[r2SCAN] AuAgCl₆ (gold silver chloride) in P312, no. 149 (remark: doubtful): computed smallest direct gap = 0.351 eV
[r2SCAN] intermetallic FeRu₃Cu₂Al₆ in I4mm, no. 107: formation energy = -0.52 eV/atom
[PET-OMat-S+D3(BJ) (machine-learned potential)] Sn₃Si₂Ge in Imm2, no. 44: bulk modulus = 54 GPa
[r2SCAN] HfPtSi (hafnium platinum silicide) in P-62m, no. 189 (remark: without LO-TO splitting): highest zone-center phonon = 384 cm-1
[r2SCAN+rVV10] intermetallic Ag₂PtPd in P4/mmm, no. 123: volume = 15.9 Å³/atom
[PBEsol] Sn₂PtS₆ (tin platinum sulfide) in P-31m, no. 162 (remark: doubtful: it includes the strain energy of another functional's geometry): formation energy = -0.47 eV/atom
[HSE06] intermetallic CuRh₃Al₄ in Pmmm, no. 47 (remark: without LO-TO splitting): highest zone-center phonon = 340 cm-1
[PBEsol] NaGaIn₂Cl₆ (sodium gallium indium chloride) in R-3, no. 148: lowest optical phonon at the zone centre (negative if imaginary) = 43.99 cm⁻¹, mean electronic relative permittivity = 4.032, long-wavelength refractive index (mean over directions) = 2.008, birefringence (extraordinary less ordinary index) = 0.062